First-principles data

## La4Zn2O (I4/mmm), (116) surface
r2SCAN results
work function: 2.45 eV